Crystal; Symmetry; Case; Method; Remark; Result
rhombohedral lithium neptunium oxide (LiNpO4); R-3m; -; r2SCAN, of the electrons alone; -; "RI 2.891; birefringence 1.262"
tetragonal protactinium technetium silicide (PaTc2Si2); I4/mmm; -; r2SCAN; the magnetic order is undecided; net spin moment 0.1 μ_B/atom
monoclinic RbBaLaTi3O9; Cm; -; PBEsol; -; net spin moment 0.0 μ_B/atom
ZnGaTeCl3; C2/m; -; optB86b-vdW; -; E_form -1.0 eV per atom
cubic cesium silver yttrium fluoride (Cs2AgYF6); Fm-3m; -; HSE06; -; "computed Eg (direct) 5.62 eV; mass density 4.73 g/cc; ΔE vs. competing phases -10 meV atom⁻¹"
trigonal lithium magnesium oxide (Li2MgO2); P-3m1; gap: G0W0; the Bethe-Salpeter equation (on r2SCAN's bands); -; "S1 exciton binding energy (BSE) 0.795 eV; first bright exciton energy above S1 0.000 meV; total oscillator strength of the first bright excitonic transition 2.84 per nm³; oscillator strength of the first bright exciton along its strongest polarization direction 8.5 per nm³; energy of the lowest singlet exciton relative to the lowest triplet 179.3 meV"
rhombohedral ruthenium osmium silicide (RuOs3Si4); R3; gap: HSE06, wavelength: 589, thickness: 500; an independent-particle absorption spectrum (r2SCAN, shifted to HSE06's gap); -; "computed absorption onset offset E_onset − Eg 0.08 eV; difference in optical absorption threshold between polarizations 0.00 eV; linear absorption coefficient at a wavelength of 589 nm 20.91 per μm; photovoltaic efficiency limit for an absorber thickness of 500 nm 29.0 %"
tetragonal Pd5GaSn2 intermetallic; I4/mcm; -; r2SCAN; -; average volume per atom 17 Å3/atom
tetragonal Ir6GeP2; I4/mmm; -; r2SCAN, from the optical spectrum; -; free-carrier plasma frequency ωp 7.79 eV
tetragonal neodymium technetium silicide (NdTc6Si2); I4/mmm; -; r2SCAN; 4f moments left out; net spin moment 0.0 μ_B/atom
LuSCl; Pbcn; temperature: 300; Boltzmann equation in r2SCAN+D4; -; "average lattice thermal conductivity at room temperature from the Boltzmann transport equation with r2SCAN 5.23 W/m·K; minimum principal component of κph(300 K) from the BTE at the r²SCAN level 0.31 W/m·K; ratio of κL in the most conductive direction to that in the least conductive at room temperature (Boltzmann transport, r²SCAN) 25.45; mean relative spectral width of the phonon modes at room temperature from Boltzmann transport theory at the r²SCAN level 2.0 %; relative coherence contribution to the lattice thermal conductivity at room temperature (BTE, r2SCAN) 7 %"
orthorhombic Pt2CuGa intermetallic; Cmmm; -; r2SCAN; -; "mass density 15.54 g/cc; energy of cohesion 5.00 eV per atom; density of states at the Fermi level 0.295 per eV per atom"